Ge3Si3N8 in P-6, no. 174, neutral vacancy on the germanium sublattice (V_Ge), 28-site supercell | DFT (PBEsol) | net spin moment of the cell: 3.938 μB
Zr6FeS2 in P-62m, no. 189 | MACE-MPA-0 (machine-learned potential) | elastic constant C44: 75.74 GPa | highest zone-centre vibration of the computed cell: 256.9 cm⁻¹ | Poisson's ratio (Hill average): 0.341 | longitudinal speed of sound in a polycrystal: 5.763 km/s | transverse speed of sound in a polycrystal: 2.828 km/s | elastic Debye temperature: 358.6 K
HfZrTaS6 in Cm, no. 8, two-dimensional crystal, 2L | DFT (PBEsol) | work function: 5.30 eV
Fe2Ni in P-3m1, (10-10) surface, 7.0 Å film | DFT (PBE) | net magnetic moment: 1.94 μB per atom
Bi5SbSe9, two-dimensional crystal | PBE+D3(BJ) (remark: doubtful: it includes the strain energy of another functional's geometry) | energy of mixing from Sb2Se3 and Bi2Se3 as such sheets: -0.300 meV/atom
Ag3Sb in Pmm2, Mg substituting for Ag (site 3 of 3), 16.7% Mg | r2SCAN meta-GGA | lattice constant a: 3.206 Å | lattice constant b: 4.698 Å | lattice constant c: 5.312 Å | mean distance from the doped site to its 12 nearest neighbours: 3.032 Å | change in volume per atom: 1.427 %
GeSiN2O(010) surface in Cc, no. 9, 8.4 Å thin film | HSE06@PBE | theoretical band gap: 3.78 eV
GeSi2 in C2/m | DFT (PBE) | shortest distance between two atoms other than H: 2.366 Å
In2AlSb3(100) surface in I-4m2, no. 119, 9.1 Å thin film | r2SCAN meta-GGA | theoretical band gap: 0.99 eV
Co in Fm-3m, Ni substituting for Co, 1 in 27 | DFT (PBEsol) | lattice constant a: 3.464 Å | mean distance from the doped site to its 12 nearest neighbours: 2.455 Å | change in volume per atom: -0.008 %
Na4ZnCdS4 in I222, (001) surface, 21.8 Å film | r2SCAN meta-GGA | electron affinity: 2.33 eV
beta-Sn3N4 | PET-OMAD-S (machine-learned potential) | volume: 16.6 Å³ per atom